Formula  Space group  Case  Theory  Result
Sc2GaN3  P-3m1, #164  (10-10) surface, 10.8-Å-thick slab  rev-vdW-DF2  ionization energy 4.58 eV
marcasite-type RuSb2  Pnnm  Co substituting for Ru, 1 in 8  DFT-PBEsol  net spin moment of the cell 0.998 μB; largest spin moment on one atom 0.673 μB
SnSiGe2S8  C2, #5  -  DFT-PBEsol  volume 23.5 Å³ per atom
ordered K0.6Na0.4Cl  Immm, #71  -  DFT-PBEsol  volume 27.0 Å³ per atom